r²SCAN run on HfCuSiAs (space group P4/nmm, #129), r2SCAN structure finished: Sharvin conductance per unit area through the (001) plane = 0.133 ×10¹⁵ S/m², Sharvin conductance per unit area through the (100) plane = 0.313 ×10¹⁵ S/m², Sharvin conductance per unit area through the (110) plane = 0.274 ×10¹⁵ S/m², Sharvin conductance per unit area through the (101) plane = 0.298 ×10¹⁵ S/m², Sharvin conductance per unit area through the (111) plane = 0.267 ×10¹⁵ S/m²